Computed values

Within r²SCAN+U+rVV10, Ag2CoF5 in Pbam is found to have a bulk modulus B of 84 GPa.
Within DFT-r2SCAN, SrCa2Ga2Si2 in Immm is found to have a stiffness coefficient c11 of 140 GPa, a stiffness coefficient c12 of 17.6 GPa, a stiffness coefficient c13 of 24.8 GPa, a stiffness coefficient c22 of 94.2 GPa, a stiffness coefficient c23 of 26.1 GPa and a stiffness coefficient c33 of 120 GPa.
Lu2PbAt2 in P-3m1 was studied in DFT-HSE06, where its theoretical direct gap Eg^dir equals 1.14 eV and its theoretical Eg (with SOC) equals 0.00 eV.
TaMo2Te2Se4 in P3m1 was studied in r²SCAN+rVV10, where its m(Ta) equals 0.27 Bohr magnetons.
Within DFT-r2SCAN, V4AlC2Sb in P-6m2 is found to have an E_f of -0.4 eV per atom.
Cs3Pb2Br7 in I4/mmm was studied in r²SCAN+rVV10, where its mean energy of the filled bromine 4p states measured from the valence band edge equals -2.22 eV.
Within DFT-r2SCAN, Pu3CSb in Pm-3m is found to have an E_f of -0.6 eV per atom.
Within DFT-r2SCAN, ThPdIn in P-62m is found to have an occupation n_6d per Th atom of 2.7, an occupied Th 6d band center relative to the Fermi level of -2.45 eV, an occupation n_5f per Th atom of 0.5, an occupied Th 5f band center relative to the Fermi level of -1.79 eV, an occupation n_4d per Pd atom of 9.1 and an occupied Pd 4d band center relative to the Fermi level of -3.74 eV.
Ba2ScMoO6 in P4_2/mnm was studied in r²SCAN+U, where its hole effective density of states (Nv) at 300 K equals 1.8e+20 per cm³, its separation of the two highest valence bands in the VBM spin channel equals 0.00 eV and its magnitude of the VBM offset between spin channels equals 1.54 eV.
Sc2Ti4Sn3C3 in C2/c was studied in DFT-r2SCAN, where its density of states at the Fermi level with spin-orbit coupling equals 0.35 per eV per atom.
Within r²SCAN+rVV10, LiTlReBr6 in P-31c is found to have an average volume per atom of 31 A^3/atom.
NaAgUSe3 in Cmcm was studied in r²SCAN+rVV10, where its E_f equals -1.2 eV per atom.
Co2MnGe in P4/mmm was studied in DFT-r2SCAN, where its density of states at the Fermi level equals 0.32 per eV per atom.
Within r²SCAN+rVV10, Sr2BiS4 in Pbam is found to have an occupation n_6s per Bi atom of 1.8, an occupied Bi 6s band center relative to the Fermi level of -10.43 eV, an occupation n_6p per Bi atom of 2.2, an occupation n_3p per S atom of 5.0 and an occupied S 3p band center relative to the Fermi level of -1.89 eV.
Ca2IrSn2 in C2/m was studied in DFT-r2SCAN, where its density of states at the Fermi level with spin-orbit coupling equals 0.52 per eV per atom.
K4CuAuSb2 in C2/m was studied in r²SCAN+rVV10, where its occupation n_3p per K atom equals 6.0, its mean energy of the filled potassium 3p states measured from the valence band edge equals -14.73 eV, its occupation n_3d per Cu atom equals 9.8, its mean energy of the filled copper 3d states measured from the valence band edge equals -1.83 eV, its occupation n_5d per Au atom equals 9.8 and its mean energy of the filled gold 5d states measured from the valence band edge equals -3.76 eV.
Within r²SCAN shifted to the HSE06 gap, MgInGaO4 in R3m is found to have a direct absorption edge (α = 1 μm⁻¹) of 3.94 eV, a theoretical excess of the optical onset over the energy gap of 0.19 eV, a direct absorption edge (α = 10 μm⁻¹) of 4.77 eV, an α_dir(589 nm) of 0.00 per μm and an ideal solar conversion efficiency of a 0.5 micron thick PV cell without phonon-assisted absorption of 0.0 %.
LiNdSn2 in Cmcm was studied in DFT-r2SCAN, where its crystallographic density Dx equals 6.64 g cm⁻³.
Within r²SCAN+rVV10, CuC3N2H4Cl3 in P-1 is found to have an occupation n_1s per H atom of 0.6, a mean energy of the filled hydrogen 1s states measured from the valence band edge of -7.91 eV, an occupation n_3p per Cl atom of 5.6 and a mean energy of the filled chlorine 3p states measured from the valence band edge of -2.09 eV.
Within DFT-r2SCAN, BaLa3(BO3)4 in R32 is found to have an E_f of -3.1 eV per atom.
Within r²SCAN+rVV10, CuIrTe4 in C2/m is found to have an unscreened free-carrier plasma energy ħω_p of 3.82 eV, a smallest eigenvalue of the unscreened plasma frequency tensor of 2.47 eV, a first (lowest) plasmon energy of 18.73 eV, a localized surface plasmon resonance quality factor −ε1/ε2 at 633 nm of 0.22, a solar absorptance at zero transmittance of 41 % and a VLT (10 nm film) of 25 %.
Sc2Pd8Si in Immm was studied in DFT-r2SCAN, where its Vzz(Sc) equals -0.69 ×10²¹ V/m², its EFG asymmetry parameter η at the Sc site equals 0.12, its modulus of the scandium nuclear quadrupole coupling e²Qq/h equals 3.68 MHz, its highest Sc NQR frequency equals 0.786 MHz, its Vzz(Si) equals 3.78 ×10²¹ V/m² and its EFG asymmetry parameter η at the Si site equals 0.57.
Sr2PtAlO6 in P-1 was studied in DFT-r2SCAN, where its strontium 4d density of states at the Fermi energy per eV per strontium atom equals 0.069, its platinum 5d density of states at the Fermi energy per eV per platinum atom equals 1.53, its aluminum 3p density of states at the Fermi energy per eV per aluminum atom equals 0.009 and its oxygen 2p density of states at the Fermi energy per eV per oxygen atom equals 0.53.
monoclinic CsSnCl3 in P21/c was studied in r²SCAN+rVV10, where its energy separation ΔE to the next valence band equals 0.00 eV.